According to HSE06, tetragonal RbKCdO2 in #107 (under biaxial strain of +3% in the (001) plane, other dimensions fixed) has a theoretical E_g^dir of 2.946 eV, a median energy of optical transitions of 7.734 eV, a strain energy of 5.880 meV/atom and an average in-plane stress (tensile positive) of 1.290 GPa.
At the r2SCAN level, orthorhombic Ni4AgCu in #38 shows a bulk elastic modulus of 170 GPa.
According to r²SCAN0, VInSbF6 in P3 (spins up-up-down) has a largest atomic spin magnetic moment of 2.709 μ_B and a total energy difference ΔE relative to the FM-initialised state of -0.046 meV per V atom.
According to PBEsol, trigonal HgMg7S6Se2 in #156 has a formation energy from the elements of -1.20 eV/atom.
According to PBEsol, tetragonal Nb4Pb4BiSb3 in #107 has a formation energy from the elements of 0.18 eV/atom.
According to v2-sregTM, tetragonal Co4PtPd2Ni3 in #99 (at 20 GPa) has an electronic DOS in a window of about ±0.2 eV centered on the Fermi energy of 0.961 states/eV per atom, a DOS spin polarization near E_F of -63.97 % and a largest atomic spin magnetic moment of 1.822 μ_B.
At the PBEsol level, rhombohedral LaSn2BiO6 in #148 (+0.5% axial strain in the [11-20] direction) (remark: doubtful) shows an orientationally averaged effective hole mass (harmonic average) of 1.786 m_e.
At the DD-RSH-CAM level, orthorhombic ZnSiN2 ([100]–[010] shear strain: +1.8%) shows a theoretical E_g of 5.51 eV.
According to rMGGAC, tetragonal La2CrCo3P4 in #115 (remark: doubtful) has an electronic DOS in a window of about ±0.2 eV centered on the Fermi energy of 0.433 states/eV per atom, a DOS spin polarization near E_F of 14.32 % and a largest atomic spin magnetic moment of 3.544 μ_B.
According to MACE-MPA-0 (machine-learned potential), Pd3IrTe6 in Cm has a formation energy from the elements of -0.27 eV/atom.
According to HSEsol, cubic Fe2Pt in #227 (parallel spin alignment) has a magnetization M of 2.07 Bohr magnetons per atom.
At the SCAN+rVV10 level, orthorhombic Cu4CdHgCl8 in #38 (cell parameters taken from Cu4CdHgBr8) shows an orientationally averaged effective hole mass (harmonic average) of 1.386 m_e.
According to r²SCAN+rVV10, trigonal SnZrMoSe6 in #156 has a volume per atom of 24.0 Å3/atom.
At the HSE06 level, trigonal ordered Sr0.25Ca0.75Cu in #156 (remark: doubtful: it includes the strain energy of another functional's geometry) shows a formation energy from the elements of -0.08 eV/atom.
At the HSE12s level, monoclinic Po3AsP in #13 shows a theoretical E_g of 0.00 eV.
According to PBEsol, monoclinic In2Al4N3Sb3 in #8 has a formation energy from the elements of -0.35 eV/atom.
According to r2SCAN, orthorhombic Hf2PdN in #63 has an a-axis lattice constant of 3.177 Å, a b-axis lattice constant of 16.70 Å, a lattice parameter c of 4.503 Å, a calculated density of 13.27 g/cc and an average nearest-neighbor distance of 2.356 Å.
At the r2SCAN level, monoclinic ordered NbSe0.5S0.5 in #8 (-1% (001) biaxial strain) shows an a-axis lattice constant of 6.659 Å, a b-axis lattice constant of 6.739 Å, a lattice parameter c of 12.28 Å, a calculated density of 7.433 g/cc, an average nearest-neighbor distance of 2.535 Å and a shortest Se–neighbor distance in the first coordination shell of 2.544 Å.
At the PBEsol level, tetragonal AgTiPt6 in #123 shows a volume per atom of 15.0 Å3/atom.
At the SCAN+rVV10 level, tetragonal Co2PdNi9 in #123 shows an electronic DOS in a window of about ±0.4 eV centered on the Fermi energy of 0.995 states/eV per atom, a DOS spin polarization near E_F of -70.81 % and a largest atomic spin magnetic moment of 2.008 μ_B.
At the MACE-MPA-0 (machine-learned potential) level, cubic Ba2SrUO6 in #225 shows a volume per atom of 18.2 Å3/atom.
According to TPSS, tetragonal Ba5In in #123 has an electronic DOS in a window of about ±0.2 eV centered on the Fermi energy of 1.514 states/eV per atom.
According to LDA, CrNi6Sn in P4/mmm (+1% uniaxial strain along [001]) has a magnetization M of 0.22 Bohr magnetons per atom.
At the r2SCAN level, CaInZnSi2 in I-4m2 shows a calculated density of 4.388 g/cc, an average nearest-neighbor distance of 2.677 Å, an a-axis lattice constant of 4.560 Å, a lattice parameter c of 10.06 Å and a mean distance d_avg of the 4 nearest atoms from the In site of 2.644 Å.